gaseous Y(iPr-fmd)2, name: bis(N,N'-diisopropylformamidinato)yttrium
functional: ωB97X-D3(BJ)
minimum center–ligand bond length r(Y–N): 2.318 Å
longest centre–ligand distance r_max(Y–N): 2.341 Å
θ_min(N–Y–N): 59 degrees
largest ∠N–Y–N: 148 degrees

gaseous [Y(NMe2)3]2
functional: PBE0-D3(BJ)
min. d(Y-N) (central atom–ligand): 2.150 Å
longest Y-N bond length, centre to ligand: 2.379 Å
intrinsic atomic orbital partial charge on the central yttrium: 1.21 e
q_Bader(Y), central atom: 2.08 e
distance between the two central atoms: 3.494 Å